According to PBE0-D3(BJ)/SMD//B3LYP-D4, the scission of the Si-N bond of Si(NH2)F2-NHSiH3 (a Si3N4 model cluster) by H2F3⁻ in aqueous solution (3 additional explicit H₂O, etchant at 1 mol L⁻¹, associative reaction path) (remark: this method missed its lab check) has a ΔG(INT3, adduct) vs. separated reactants at 25 °C of -24.2 kJ mol⁻¹, a fourth transition-state free energy with respect to infinitely separated reactants (3 hydrogen transfers, 25 °C) of -15.5 kJ mol⁻¹, a G(INT4, adduct) − G(separated reactants) at 25 °C of -63.2 kJ mol⁻¹, a Gibbs energy at 25 °C of the fifth transition state, in which the silicon–nitrogen bond breaks, measured from the separate reactants of -39.6 kJ mol⁻¹ and a ΔG(separated reactants → product complex) at 25 °C of -84.1 kJ mol⁻¹.
According to LC-ωPBE-D3(BJ)/SMD//B3LYP-D4, the zirconium silicate model compound SiF3-OZr(OH)3 undergoing Si–O cleavage by HF in aqueous medium (3 additional explicit H₂O, etchant at 1 mol L⁻¹, associative reaction path) (remark: this method missed its lab check; includes the metal's uptake of water; the metal may hold too few waters; forms with a further bridge, which can be much lower, were left out) has a ΔG(INT3, adduct) vs. separated reactants at 25 °C of -52.6 kJ mol⁻¹, a G(INT4, adduct) − G(separated reactants) at 25 °C of -50.3 kJ mol⁻¹, a Gibbs energy at 25 °C of the fifth transition state, in which the silicon–oxygen bond breaks, measured from the separate reactants of -23.3 kJ mol⁻¹ and a ΔG(separated reactants → product complex) at 25 °C of -45.8 kJ mol⁻¹.
According to ωB97M-V/SMD//B3LYP-D4, the OH⁻-mediated cleavage of the Si–N bond in the Si-rich SiN_x cluster Si(SiH3)2(NH2)–NHSiH3 in aqueous solution (3 additional explicit H₂O, etchant at 1 mol L⁻¹, associative reaction path) (remark: this method missed its lab check) has a ΔG(INT3, adduct) vs. separated reactants at 25 °C of 12.3 kJ mol⁻¹, a G(INT4, adduct) − G(separated reactants) at 25 °C of 38.4 kJ mol⁻¹, a Gibbs energy of the fifth transition state relative to the separated reactants (2 Si-N bonds break and H transfer, 25 °C) of 38.7 kJ/mol and a ΔG(separated reactants → product complex) at 25 °C of -25.2 kJ mol⁻¹.
According to PBE0-D3(BJ)/SMD//B3LYP-D4, HF(aq) cleavage of the Si-O linkage in SiF3-OAl(OH)3⁻, a cluster representing Al silicate (3 additional explicit H₂O, etchant at 1 mol L⁻¹, associative reaction path) (remark: this method missed its lab check; includes the metal's uptake of water; the metal may hold too few waters; forms with a further bridge, which can be much lower, were left out) has a ΔG(INT3, adduct) vs. separated reactants at 25 °C of -5.1 kJ mol⁻¹, a G(INT4, adduct) − G(separated reactants) at 25 °C of 0.8 kJ mol⁻¹, a Gibbs energy at 25 °C of the fifth transition state, in which the silicon–oxygen bond breaks, measured from the separate reactants of 24.8 kJ mol⁻¹ and a ΔG(separated reactants → product complex) at 25 °C of 2.4 kJ mol⁻¹.